| Formula | System | Theory | Remark | Harmonic wavenumber [cm-1] |
|---|---|---|---|---|
| α-cristobalite SiO2(101) with 4.9 single silanols per nm² | loss peak (mostly the O-H stretch of weakly hydrogen-bonded OH bonded to Si; the lower in wavenumber of 2 such) in the infrared difference spectrum (after less before, reacting groups only, field normal to the surface, 20 cm-1 line width) of the step O-H* + Hf(OiPr)4 → O-Hf(OiPr)3* + iPrOH, 1.6 nm² cell | r²SCAN+rVV10 | such values missed their lab check in r2SCAN+rVV10; the product may have lower forms | 3695 |